Task: estimate the r2SCAN+rVV10 result for C on Bi's site in rhombohedral Bi2Se3 in R-3m.
Answer: nearest-neighbour distance dNN of C (neighbour: Se), charge +1 1.86 Å and off-centre displacement of the C atom at charge +1 1.22 Å